Computed values

Formula  Symmetry  Functional  Remark  Formation energy [eV per atom]
Zn2Sn2GeO8  C2  DFT-PBEsol  -  -1.58
InGaN2  R3m  DFT-HSE06  -  -0.15
BaPdZn2  R-3m  OFR2  doubtful: it includes the strain energy of another functional's geometry  -0.43
MgSn2Se2Te  P3m1  BEEF-vdW  -  -0.59
AlY3  Pm-3m  mBEEF  -  -0.18
HfNbN2  P63/mmc  PET-MAD-S 1.6 (machine-learned potential)  -  -1.63
In2N7Sc4Y  R3m  r2SCAN+D3(BJ)-ATM  -  -1.54
GaLaNPt  P4/nmm  BEEF-vdW  -  -0.97
AlNb6Sn  Pm-3  DFT-r2SCAN  -  -0.22
CoCrGe  P6_3/mmc  DFT-PBEsol  -  -0.12
CHf2  P-31m  DFT-r2SCAN  -  -0.67
O12PbSr4Zr3  P-1  mBEEF  doubtful: it includes the strain energy of another functional's geometry  -3.19
Ba6S8Zr  Fm-3m  optB88-vdW  -  -2.26
Na3O4Ta  C2/m  SevenNet-l3i5 (machine-learned potential)  -  -2.23
Ti2W5  R-3m  PET-OMAD-S (machine-learned potential)  -  -0.05
GaMgZn  I4mm  DFT-PBEsol  -  -0.03
Ba2S4Sn  Ama2  BEEF-vdW  -  -1.57
GaZr3  Pm-3n  MS-B86bl  -  -0.34
Mo2S5SeTa  P3m1  DFT (LDA)  -  -1.06
Ag2LiMg4  R-3m  r2SCAN+SOC  -  -0.13
Heusler Co2GaHf  -  RPA@PBEsol  doubtful: it includes the strain energy of another functional's geometry  -0.44
Se6SnTaTi  P3m1  r2SCAN+D3(BJ)  -  -0.85
KAgZrF6  P312  r2SCAN+rVV10  -  -3.19
CaCuPdZn  R3m  DFT-r2SCAN  -  -0.41
InAl4AsSb4  R3m  DFT-PBEsol  -  -0.14
Au4BaSb  F-43m  DFT-PBEsol  -  -0.37
FeCu3Si6N6  P-31m  DFT (LDA)  doubtful: it includes the strain energy of another functional's geometry  0.58
LaMg2Si2  P4/mmm  PET-OMAD-S (machine-learned potential)  -  -0.47
AgGeP  R3m  DFT-r2SCAN  -  0.22
GeO5Sr3  P-43m  rVV10  -  -2.68
Hf2InZn  P4/mmm  SCAN  doubtful: it includes the strain energy of another functional's geometry  -0.28
Ru2Si2Yb  I4/mmm  MACE-MPA-0 (machine-learned potential)  -  -0.82